Calculated properties

CsHBr$_2$ (I4/mcm, tetragonal) by WC => volume 33.3 Å³ per atom
Co$_2$NiPd$_2$Pt$_5$Cu$_6$ (P1, triclinic) by EAM (force field) => volume 13.0 Å³ per atom